{"compound": "O-vacancy defect in amorphous SnO₂", "system": "24 sampled sites that can trap electrons, Fermi level at the conduction band minimum", "method": "HISS", "remark": "a learned potential made the glass; not checked against measurements", "share of sites most stable in charge state +2 [%]": 67, "share of sites most stable in charge state 0 [%]": 33}
{"compound": "amorphous In-Zn-O with In:Zn = 1:3", "system": "O atom (bonded to 4 Zn; 2.63 Å from the defect) at an O vacancy holding one H (charge -1; as H on metal; the missing O was bonded to 1 In and 3 Zn; nearest metals In at 1.7 Å, Zn at 1.9 Å, Zn at 2.0 Å, Zn at 2.2 Å and Zn at 3.1 Å)", "method": "HSE06 on r²SCAN geometries", "remark": "such values missed their lab check; a learned potential made the glass; it may ionize in a larger cell; metals trap two of the electrons, and in HSE06 such forms are almost never as stable as charge +1", "oxygen-17 quadrupolar coupling C_Q [MHz]": -2.58}
{"compound": "clean monoclinic HfO₂(001) slab", "system": "F atom (bonded to C) of intact adsorbed CHF3, coverage 0.95 per nm²", "method": "r²SCAN+rVV10", "remark": "the surface is metastable, as it has a lower form; a bond of the surface opens", "F–C bond length [angstrom]": 1.31, "height above the topmost non-hydrogen atom of the adsorbate-free surface [angstrom]": 2.7}
{"compound": "uncovered (0001) face of ruthenium", "system": "band of the torsion of CH3 bonded to three Ru (mixed with the rock of CH3 bonded to three Ru; one mode per cell) at the reacting site after the step SiMe3* → SiMe2* + Me* (earlier: SiMe3(NMe2) dissociates at its bond to NMe2), 1.0 nm² cell", "method": "r²SCAN+rVV10", "remark": "such values missed their lab check in r2SCAN+rVV10; the product may have lower forms", "wave number (harmonic) [cm⁻¹]": 482, "harmonic freq. (deuterated, H → D) [cm⁻¹]": 341}
{"compound": "wurtzite GaN", "system": "complex of a Ga vacancy defect and B substituting for Ga, charge -1, C1 symmetry, local vibrational mode: the 3rd highest of 6 found about its light atoms, in a phonon gap", "method": "r2SCAN", "mode kinetic energy fraction on N at 1.64 Å from the defect's B": 0.24, "mode kinetic energy fraction on N at 1.59 Å from the defect's B": 0.21, "kinetic energy distribution (KED) fraction for the B atom in the defect": 0.15, "mode kinetic energy fraction on N at 1.68 Å from the defect's B": 0.13, "mode kinetic energy fraction on N at 1.66 Å from the defect's B": 0.13}
{"compound": "ordered In₀.₁₂₅Al₀.₈₇₅N", "space_group": "Cm", "system": "P substituting for Al, an ordered alloy, on the 2a site with 4 N neighbours at a mean 1.91 Å, with the pure elements as reservoirs", "method": "HSE06", "remark": "not checked against measurements", "defect formation energy of the -2 charge state for EF at the valence band edge [eV]": 13.98}
{"compound": "amorphous In-Ga-Zn-O (In:Ga:Zn = 1:1:2)", "system": "O atom (neighbours Ga at 1.91 Å (which has 3 O), Zn at 2.11 Å (4 O), In at 2.12 Å (5 O), In at 2.31 Å (6 O); 2.36 Å from the defect) at an O vacancy (charge 0; the missing O was bonded to 1 In, 1 Ga and 1 Zn; nearest metals Ga at 1.4 Å, In at 1.8 Å, Zn at 2.4 Å, Zn at 3.2 Å and Zn at 3.3 Å), 1 eV broadening, energy scale calibrated to ZnO's measured peak", "method": "r²SCAN with half a core hole", "remark": "such values missed their lab check; a learned potential made the glass", "leading-edge position of the O K-edge XAS at σ_abs = 0.25 Mb [eV]": 531.04, "O K-edge absorption centroid position in the 528–548 eV window [eV]": 538.75, "O K-edge NEXAFS peak position (1st of 4) [eV]": 532.4, "photon energy of O K-edge absorption peak 2 of 4 [eV]": 536.8, "photon energy at the 3rd of 4 O K-edge absorption maxima [eV]": 538.7, "O K-edge XAS peak position (4th of 4 peaks) [eV]": 544.8}
{"compound": "Ta(NH)I₃* → TaNI₃* + H* on the N-terminated ε-TaN(101̄1) surface", "method": "optB88-vdW//rev-vdW-DF2", "remark": "this method puts whole depositions too far uphill; a pose with a barely broken bond is lower", "energy of reaction with all species adsorbed separately [eV]": -1.96}
{"compound": "α-BeO", "system": "complex of a Be vacancy defect and F substituting for O, in its lowest form at each charge", "method": "DD-r²SCAN", "remark": "not checked against measurements", "P_min (q = 0), lowest principal value of the elastic dipole tensor Pij (P > 0 for expansion) [eV]": 2.1, "intermediate principal elastic dipole component, charge 0 (sign convention: positive = expansive) [eV]": 5.1, "elastic dipole tensor, max. principal value (q = 0, > 0 for expansion) [eV]": 5.8}
{"compound": "a Si vacancy near the interface of Hf0.5Zr0.5O2/SiO2 on Si(001)", "system": "1.7 Å into the Si from interface 1, the upper (001) face of Si against SiO2, at a site bonded to 4 Si, Fermi level at the VBM of Si, against Si", "method": "r2SCAN", "remark": "one site in one model; includes a wider rearrangement of the stack; not checked against measurements", "formation energy of the defect with charge q = 0 [eV]": 2.93, "formation energy of the defect with charge q = -1 [eV]": 3.97}
{"compound": "Ni₂Si", "space_group": "Pnma", "system": "one S atom captured by the Si monovacancy, S next to 9 Ni, including the vacancy's formation, S taken from S2 gas, removed Si referred to the pure element", "method": "PBEsol on rescaled r²SCAN geometries", "remark": "not checked against measurements", "solution energy without ZPE correction [eV]": 1.07, "dissolution energy with r2SCAN zero-point correction [eV]": 1.10}
{"compound": "gas-phase reaction MoOF4 + SiCl(OSiH3)3 → MoOClF3 + SiF(OSiH3)3", "system": "second reactant: a molecular model of a chloride; surface modeled: silica", "method": "ωB97X-D3(BJ)", "ΔS_rxn at 298 K and 1 bar [J/(mol K)]": 2.3}
{"compound": "beta-Ga2O3", "space_group": "C2/m", "system": "Sn on Ga's site next to a vacancy of Ga, charge 0, spin 1, on the Ga site with 4 O at a mean 1.84 Å and the Ga site with 4 O at a mean 1.84 Å, about C2h symmetry, nucleus: Sn with 6 O at 2.03 to 2.06 Å, part of the defect, 3.68 Å from the atom with the most spin", "method": "r²SCAN on HSE06 geometries", "remark": "the isotropic part lacks core polarization", "a_iso(¹¹⁹Sn) [MHz]": 6.72, "anisotropic ¹¹⁹Sn hyperfine coupling constant b (A∥ = a + 2b) [MHz]": -0.66}
{"compound": "the reaction H2* + Cl* → HCl* + H* on Si-terminated Mo3Si(110) precovered with 8.9 Cl per nm²", "system": "1.35 nm² cell", "method": "harmonic transition-state theory on optB88-vdW//rev-vdW-DF2", "remark": "the same calculation in rev-vdW-DF2 missed its lab check on clean surfaces' barriers; the layer rearranges into a higher form than its reference, and a lower one may exist; the barrier may be too low, as DFT didn't follow the whole path", "log10 of the forward rate constant in s⁻¹ at 200 °C, per site at unit coverages": -0.5, "log10 of the forward rate constant in s⁻¹ at 300 °C, per site at unit coverages": 1.2, "log10 of the forward rate constant in s⁻¹ at 400 °C, per site at unit coverages": 2.4, "300 °C reverse rate constant per site at unit coverages, log10(k/s⁻¹)": -1.3}
{"compound": "Cl loss from SiH₃Cl* to give SiH₃* and Cl* on the Si-terminated (112) facet of tetragonal-phase MoSi₂ already carrying 16.9 F adatoms per nm²", "system": "1.24 nm² cell", "method": "harmonic transition-state theory on r²SCAN+rVV10//rev-vdW-DF2", "remark": "the same calculation in rev-vdW-DF2 missed its lab check on clean surfaces' barriers; the surface itself rearranges; the layer rearranges into a higher form than its reference, and a lower one may exist; the layer has a lower arrangement that the search missed; may include a further rebuilding of the surface", "300 °C reverse rate constant per site at unit coverages, log10(k/s⁻¹)": -1.8}
{"compound": "the reaction CH3N(CH2)CHC(CH2)O* → CH3N(CH)CHC(CH2)O* + H* on Ni/Si-terminated NiSi(010) (axes b < a < c)", "method": "RPBE//rev-vdW-DF2", "activation energy (Ea) relative to the adsorbed reactant state [eV]": 1.32}